According to DFT-PBEsol, a neutral Ga monovacancy (VGa) (site 2 of 4) in AlGa2N2P (space group P3m1, no. 156) (36-atom supercell, referenced to the pure elements) has an E_form of 3.16 eV.
At the DFT-PBE level, a Nb-on-Ti substitution (NbTi) in TiO2 (space group P3121, no. 152) (1-in-9 replacement) (remark: doubtful) shows a cell spin magnetic moment of 0.000 μB and a largest on-site spin moment of 0.000 μB.
At the DFT-PBE level, the GaInLi3 (11-20) surface (space group R3m, no. 160) (thickness t = 6.8 Å) (remark: doubtful: it includes the strain energy of another functional's geometry) shows a γ_surf of 0.75 J m⁻².
At the DFT-PBE level, MoWN2 (space group P3m1, no. 156) shows an average volume per atom of 11.9 Å³ per atom.
According to DFT-PBEsol, a Cu-on-Li substitution (CuLi) in fully lithiated graphite (LiC6) (1-in-6 doping, with -3% equibiaxial strain parallel to (0001)) has a unit cell dimension a of 4.180 Å, a ⟨d_NN⟩ (dopant site, 12-fold coordination) of 2.635 Å and a ΔV_atom/V_atom of 10.38 %.
At the HSE06@PBE level, In3TeSeS (space group Cm, no. 8) shows a calculated E_g (direct) of 0.846 eV.
According to DFT (LDA), an O-on-N substitution (ON) (site 2 of 4) in InAlSc2N4 (space group Pmm2, no. 25) (1-in-16 replacement) (remark: doubtful: the cells may differ in a second way, such as a distortion that only some of them made, so their differences needn't come from the stated change) has a substitution energy of -2.69 eV.
According to DFT-PBE, HfZrN2 (space group I41/amd) has an electronic DOS in a window of about ±0.2 eV centered on the Fermi energy of 0.311 states/eV per atom.